Computed values

[r2SCAN+rVV10] (benzene)(1,3-cyclohexadiene)ruthenium adsorbed on Mo(110), with half a layer of O in threefold hollows (2×1), molecularly adsorbed at 0.89 per nm² (remark: partly dissociated, with a bond stretched by over 18%; at best metastable, as a reacted form is lower in r2SCAN+rVV10): minimum Ru-Mo distance between adsorbate Ru and surface Mo = 2.72 angstrom, minimum C-Mo distance between adsorbate C and surface Mo = 2.31 angstrom, minimum Ru-O distance between adsorbate Ru and surface O = 2.19 angstrom, largest change in Ru–C bond distance upon adsorption = 1.806 angstrom, largest change in C–C bond distance upon adsorption = -0.061 angstrom, largest change in C–H bond distance upon adsorption = 0.016 angstrom
[r2SCAN+rVV10] RuCpEt(CO)2 adsorbed on bare β-Mo2N(001), coverage 0.69 per nm², intact (remark: partly dissociated, with a bond stretched by over 18%; the surface is metastable, as it has a lower form): minimum Ru-Mo distance between adsorbate Ru and surface Mo = 2.53 angstrom, minimum C-Mo distance between adsorbate C and surface Mo = 2.05 angstrom, minimum Ru-N distance between adsorbate Ru and surface N = 2.23 angstrom, minimum O-Mo distance between adsorbate O and surface Mo = 2.20 angstrom, largest change in Ru–C bond distance upon adsorption = 1.907 angstrom, largest change in C–O bond distance upon adsorption = 0.091 angstrom